r²SCAN gives tetragonal La3Ni2B2N3 (No. 139) a C_abs/V of a small sphere in water (400–700 nm) of 15 μm²/μm³ and a C_abs/V of a small sphere in water (700–1350 nm) of 16 μm²/μm³.
r²SCAN gives tetragonal Sr2Ni3CuSb4 (No. 115) a C_abs/V of a small sphere in water (400–700 nm) of 20 μm²/μm³ and a C_abs/V of a small sphere in water (700–1350 nm) of 9.7 μm²/μm³.
r²SCAN predicts that rhombohedral Zr2CSb (No. 166) has a C_abs/V of a small sphere in water (400–700 nm) of 17 μm²/μm³ and a C_abs/V of a small sphere in water (700–1350 nm) of 6.0 μm²/μm³.
r²SCAN gives orthorhombic ScPtSi (No. 62) a C_abs/V of a small sphere in water (400–700 nm) of 16 μm²/μm³ and a C_abs/V of a small sphere in water (700–1350 nm) of 7.1 μm²/μm³.
r2SCAN+rVV10 predicts that rhombohedral Ag4GeSb3Te8 (No. 166) has a C_abs/V of a small sphere in water (400–700 nm) of 6.2 μm²/μm³ and a C_abs/V of a small sphere in water (700–1350 nm) of 2.1 μm²/μm³.
r²SCAN predicts that tetragonal ZrFe2SiP (No. 107) has a C_abs/V of a small sphere in water (400–700 nm) of 14 μm²/μm³ and a C_abs/V of a small sphere in water (700–1350 nm) of 6.4 μm²/μm³.
r²SCAN predicts that hexagonal SrAu2Zn3 (No. 191) has a C_abs/V of a small sphere in water (400–700 nm) of 26 μm²/μm³ and a C_abs/V of a small sphere in water (700–1350 nm) of 3.2 μm²/μm³.
r²SCAN gives tetragonal NiAuZn6 (No. 123) a C_abs/V of a small sphere in water (400–700 nm) of 15 μm²/μm³ and a C_abs/V of a small sphere in water (700–1350 nm) of 3.4 μm²/μm³.
r²SCAN gives TaZn8 (I4/mmm) a C_abs/V of a small sphere in water (400–700 nm) of 9.0 μm²/μm³ and a C_abs/V of a small sphere in water (700–1350 nm) of 4.3 μm²/μm³.
r²SCAN gives orthorhombic Ti2IrGa (No. 65) a C_abs/V of a small sphere in water (400–700 nm) of 13 μm²/μm³ and a C_abs/V of a small sphere in water (700–1350 nm) of 5.1 μm²/μm³.
r²SCAN predicts that hexagonal Sc4SnSiC2 (No. 187) has a C_abs/V of a small sphere in water (400–700 nm) of 19 μm²/μm³ and a C_abs/V of a small sphere in water (700–1350 nm) of 5.3 μm²/μm³.
r²SCAN gives rhombohedral SrCa2Pd9 (No. 166) a C_abs/V of a small sphere in water (400–700 nm) of 21 μm²/μm³ and a C_abs/V of a small sphere in water (700–1350 nm) of 5.1 μm²/μm³.
r²SCAN gives CaMg2Ga (Cmcm) a C_abs/V of a small sphere in water (400–700 nm) of 15 μm²/μm³ and a C_abs/V of a small sphere in water (700–1350 nm) of 3.6 μm²/μm³.
r²SCAN gives monoclinic Sr5Pt2Ga5 (No. 12) a C_abs/V of a small sphere in water (400–700 nm) of 35 μm²/μm³ and a C_abs/V of a small sphere in water (700–1350 nm) of 6.7 μm²/μm³.
r²SCAN gives tetragonal SrPt2SbAs (No. 129) a C_abs/V of a small sphere in water (400–700 nm) of 26 μm²/μm³ and a C_abs/V of a small sphere in water (700–1350 nm) of 6.0 μm²/μm³.
r²SCAN gives Tm5Pt3 (P63/mcm) a C_abs/V of a small sphere in water (400–700 nm) of 21 μm²/μm³ and a C_abs/V of a small sphere in water (700–1350 nm) of 4.8 μm²/μm³.